Calculated properties

When Ga at the Σ17 (530)[001] symmetric tilt grain boundary in bcc Mo (one solute atom per 0.87 nm²) is calculated with RPBE (remark: the same calculation in r2SCAN missed its lab check), the E_seg at the most favorable segregation site, relative to a substitutional site in bulk Mo (negative if bound) is -0.38 eV.